First-principles data

* SnGa4O7 (space group Pc): HSE06 effective mass of electrons 0.64 m₀
* yttrium sulfide (space group Fddd): r²SCAN effective mass of electrons 0.48 m₀
* Ca2ZrTiO6 (space group P4/mmm): r²SCAN (remark: doubtful) effective mass of electrons 0.72 m₀
* anti-K2NiF4-type K4OBr2, uniaxial strain ∥ [110]: +3%, transverse dimensions constant: vdW-DF-cx effective mass of electrons 0.39 m₀
* calcium scandate (space group Pnma), +1.5% uniaxial strain parallel to [010]: PBEsol effective mass of electrons 0.97 m₀
* Ruddlesden-Popper strontium orthotitanate (space group I4/mmm): PBEsol (remark: doubtful) effective mass of electrons 0.59 m₀
* InSiTe3, 2D sheet, biaxially strained in plane by -3%: r²SCAN effective mass of electrons 0.35 m₀
* Ba2MgBi2 (space group Cmc21), -0.8% uniaxial strain along [010]: r²SCAN effective mass of electrons 0.13 m₀
* Sb4SSe3Te2 (space group R3m), -3% biaxial strain parallel to (0001): rev-vdW-DF2 (remark: doubtful: the gap is so narrow that the bands may be inverted) effective mass of electrons 0.16 m₀
* ordered Sn0.625Ge0.375O (space group P4mm), +1.5% biaxial strain parallel to (001): r²SCAN effective mass of electrons 0.26 m₀
* Ba4AsTe2I (space group I4/mmm), in the Ba4SbTe2I lattice: r²SCAN effective mass of electrons 0.38 m₀
* FeNb2S6 (space group Cm), -1.6% uniaxial strain along [010]: vdW-DF-C09 (remark: doubtful) effective mass of electrons 1.01 m₀
* corundum-type indium sulfide, +0.75% uniaxial strain parallel to [0001]: r²SCAN effective mass of electrons 0.10 m₀
* ZnAl2SnN4 (space group Pm): r²SCAN+rVV10 effective mass of electrons 0.20 m₀
* C18H12P4 (space group P-1), under 3 GPa: LDA effective mass of electrons 0.46 m₀
* CdGa2SiO6 (space group R3): vdW-DF3-opt1 effective mass of electrons 0.24 m₀